Pd4PtCo4Fe3 (space group Pmm2, #25), constrained to the Fe3Co4PtNi4 lattice | LDA | density of states within about 0.4 eV of the Fermi energy 1.119 states/eV per atom | DOS spin polarization near E_F 0.14 % | highest spin magnetic moment among all atomic sites 2.571 μB
Al2TiLa3O9 (space group P4/mmm, #123) | PBE | density of states within about 0.4 eV of the Fermi energy 0.202 states/eV per atom | DOS spin polarization near E_F 29.18 % | highest spin magnetic moment among all atomic sites 0.512 μB
ZrSiC2 (space group Pm, #6) | r2SCAN | density of states within about 0.4 eV of the Fermi energy 0.217 states/eV per atom
ordered WTiS0.5Se3.5 (space group Pm, #6) | r2SCAN | density of states within about 0.4 eV of the Fermi energy 0.214 states/eV per atom
AgNiCo10 (space group P3m1, #156) | WC | density of states within about 0.4 eV of the Fermi energy 0.958 states/eV per atom | DOS spin polarization near E_F -59.88 % | highest spin magnetic moment among all atomic sites 1.753 μB
Nb4CAs3 (space group P3m1, #156) | r2SCAN | density of states within about 0.4 eV of the Fermi energy 0.477 states/eV per atom
Ru6Ir (space group P-3m1), -0.8% biaxial strain in the (10-10) plane | PBEsol | density of states within about 0.4 eV of the Fermi energy 0.809 states/eV per atom | strain energy E_s 4.043 meV atom⁻¹ | mean biaxial stress (tension positive) -6.028 GPa
TaNb3Co12 (space group Pmm2), -3.6% uniaxial strain along [010], other dimensions held | PBE | density of states within about 0.4 eV of the Fermi energy 1.008 states/eV per atom
NbVTaCN2 (space group Amm2, #38), ε_biax = -3% in the (010) plane | r2SCAN | density of states within about 0.4 eV of the Fermi energy 0.315 states/eV per atom | strain energy E_s 38.49 meV atom⁻¹ | mean biaxial stress (tension positive) -19.10 GPa
Ta3Nb4VN8 (space group Cm) | PBEsol | density of states within about 0.4 eV of the Fermi energy 0.125 states/eV per atom
TaTiNb2O8 (space group Pmmm, #47) | PBE | density of states within about 0.4 eV of the Fermi energy 0.491 states/eV per atom
ordered Hf0.25Zr0.75SiO (space group I4mm, #107) | PBE | density of states within about 0.4 eV of the Fermi energy 0.125 states/eV per atom
ordered W0.75Mo0.25Ge0.25Si1.75 (space group Pmm2, #25), strained +0.75% in shear between [001] and [010] | PBEsol | density of states within about 0.4 eV of the Fermi energy 0.141 states/eV per atom | strain energy E_s 0.485 meV atom⁻¹ | σ_shear 1.528 GPa
Fe3MgSe4 (space group P-4m2, #115), without spin polarization | r2SCAN | density of states within about 0.4 eV of the Fermi energy 0.931 states/eV per atom
TiW3S4Te4 (space group Pm, #6) | r²SCAN+D3(BJ) | density of states within about 0.4 eV of the Fermi energy 0.416 states/eV per atom
Co8NbAl2W (space group P3m1, #156) | r2SCAN | density of states within about 0.4 eV of the Fermi energy 0.976 states/eV per atom | DOS spin polarization near E_F -37.89 % | highest spin magnetic moment among all atomic sites 1.529 μB
Ni2FeO4 (space group Fd-3m, #227), ε_biax = -2.25% in the (001) plane | PBE (remark: doubtful) | density of states within about 0.4 eV of the Fermi energy 0.741 states/eV per atom
CoFe3Li4S8 (space group R-3m, #166) | PBEsol (remark: doubtful) | density of states within about 0.4 eV of the Fermi energy 0.562 states/eV per atom
ordered Ta0.5Nb2.5Mo3Al2 (space group C2, #5), ε_biax = -2.4% in the (001) plane | PBE | density of states within about 0.4 eV of the Fermi energy 0.836 states/eV per atom | strain energy E_s 26.55 meV atom⁻¹ | mean biaxial stress (tension positive) -10.86 GPa
ReMo3S8 (space group Imm2) | PBE+D3(BJ) | density of states within about 0.4 eV of the Fermi energy 0.241 states/eV per atom
B2 AuMn (space group Pm-3m, #221) | AM05 | density of states within about 0.4 eV of the Fermi energy 0.594 states/eV per atom | highest spin magnetic moment among all atomic sites 3.737 μB [observed: AuMn (phase not stated): ordered moment = 4.6 μB (for Mn, neutron diffraction)]
Zn3O4 (space group Fd-3m, #227), constrained to the Mn3O4 lattice | PBEsol | density of states within about 0.4 eV of the Fermi energy 0.806 states/eV per atom
IrRu3O8 (space group Cmmm, #65), ε_biax = +2% in the (010) plane | PBEsol | density of states within about 0.4 eV of the Fermi energy 0.576 states/eV per atom
Ni2SSe (space group R-3m) | LDA | density of states within about 0.4 eV of the Fermi energy 0.759 states/eV per atom
layered perovskite Sr2MoO4 (space group I4/mmm) | PBE | density of states within about 0.4 eV of the Fermi energy 0.351 states/eV per atom
Ni2CoRuSi8 (space group P2/m, #10), ε_biax = +2.4% in the (001) plane | RPBE | density of states within about 0.4 eV of the Fermi energy 0.305 states/eV per atom
VTiO4 (space group P2_1/c, #14), ε_biax = -1% in the (001) plane | r2SCAN | density of states within about 0.4 eV of the Fermi energy 0.215 states/eV per atom | DOS spin polarization near E_F 99.81 % | highest spin magnetic moment among all atomic sites 0.997 μB | strain energy E_s 2.963 meV atom⁻¹ | mean biaxial stress (tension positive) -4.379 GPa
T2-V5B2Si, ε_biax = +0.8% in the (100) plane | PBEsol | density of states within about 0.4 eV of the Fermi energy 0.475 states/eV per atom | strain energy E_s 2.319 meV atom⁻¹ | mean biaxial stress (tension positive) 4.201 GPa
molybdenum diboride (space group P6_3/mmc, #194) | rSCAN | density of states within about 0.4 eV of the Fermi energy 0.268 states/eV per atom
InBN2 (space group R3, #146), 10 GPa | PBE+D3(BJ) | density of states within about 0.4 eV of the Fermi energy 0.048 states/eV per atom
Ni5Pt4Fe2Mn (space group Pmmm, #47), +1% [100] uniaxial strain | PBEsol | density of states within about 0.4 eV of the Fermi energy 0.879 states/eV per atom | DOS spin polarization near E_F -31.72 % | highest spin magnetic moment among all atomic sites 3.409 μB | strain energy E_s 0.738 meV atom⁻¹ | tension-positive uniaxial stress 1.887 GPa
MoVTi2Si8 (space group C222, #21), strained +4.5% in shear between [100] and [001] | PBE | density of states within about 0.4 eV of the Fermi energy 0.380 states/eV per atom | strain energy E_s 10.86 meV atom⁻¹ | σ_shear 5.611 GPa